Computed values

[r²SCAN] diamond (C), substitutional Se (Se(C)), charge state +1, 1 unpaired electron: Se off-site displacement Δr = 0.15 angstrom